A15 Nb3Si (Pm-3n), Sn substituting for Si, 1 in 8 by r²SCAN -> density of states within about 0.4 eV of the Fermi energy 1.009 states/eV per atom
HfNbCN (P4mm) by HSE06 -> density of states within about 0.4 eV of the Fermi energy 0.281 states/eV per atom
Au2Zn3Sn2 (P63/mmc) by PBEsol -> density of states within about 0.4 eV of the Fermi energy 0.328 states/eV per atom
IrCoCuAl(110) (F-43m), 6.2 Å thick by HSE03 -> density of states within about 0.2 eV of the Fermi energy 0.318 states/eV per atom, DOS spin polarization near EF -8.95 %, largest local magnetic moment (spin contribution) 1.933 Bohr magnetons
Ir2Co5 (C2/m) by PBEsol -> atomic volume 11.2 Å3/atom
Pu4SbP3 (Pm-3m) by PBEsol -> enthalpy of formation -1.05 eV per atom
Ti5Mo2C7 (R-3m), Si replacing C (site 4 of 4), doped with 4.76% silicon by r²SCAN -> density of states within about 0.4 eV of the Fermi energy 0.302 states/eV per atom
CoAu2CuSn4(11-20) (P3m1), 4.1 Å thick by HSE06 -> calculated energy band gap 0.00 eV
La6Al2NO (Fm-3m), Fe replacing Al, 1-in-8 replacement by PBEsol (remark: doubtful) -> total magnetization of the cell 2.423 Bohr magnetons
CaAlSi (I41md), (110) surface, 13.4 Å film by MVS -> density of states within about 0.2 eV of the Fermi energy 0.317 states/eV per atom
TaMn, (110)-oriented film, thickness of about 13 Å, with substitution of the outermost Mn by Fe by PBEsol -> electron work function 4.69 eV
Co7Ga (Fm-3m), Ge replacing Ga, 1-in-4 replacement by PBEsol -> substitution energy E_sub -0.09 eV
Au2Pd3Sn2 (C2/m) by r²SCAN -> min. internuclear distance 2.722 Å
SrAsO3 (C2/m) by HSE06 -> enthalpy of formation -1.93 eV per atom
Zr2AlC (R-3m), (11-20) surface, 4.9 Å film by HSE06 -> density of states within about 0.2 eV of the Fermi energy 0.540 states/eV per atom
NbW2S3Se3 (P3m1), neutral W vacancy (site 2 of 2), 36-atom simulation cell by rVV10 -> density of states within about 0.4 eV of the Fermi energy 0.494 states/eV per atom
Zr3TiN4 (Cmmm) by LDA -> density of states within about 0.4 eV of the Fermi energy 0.370 states/eV per atom
Ca5Pd2 (C2/c), (001) surface, 11.3 Å film by PBEsol -> electron work function 2.99 eV
Mg2CoRhSi (Pmc21) by vdW-DF-cx -> density of states within about 0.4 eV of the Fermi energy 0.508 states/eV per atom
Ba4SrGaAl5 (P-6m2) by r²SCAN -> density of states within about 0.4 eV of the Fermi energy 0.621 states/eV per atom
Sr6Y3CdAg5 (C2/m), far pair by r²SCAN -> minimum distance between the two cadmium atoms 5.659 Å
TaWMoSi6(110) (I4mm), 9.1 Å thick by r2SCAN+SOC -> electron work function 4.23 eV
BaZn3Ga (I4mm) by PBEsol -> K0 53 GPa
BaLa2Pt(11-20) (R-3m), 4.2 Å thick by r²SCAN -> density of states within about 0.2 eV of the Fermi energy 1.504 states/eV per atom